## SiGe3N4O2 (P1)
DFT (PBE) results
heat of formation: -0.8 eV/atom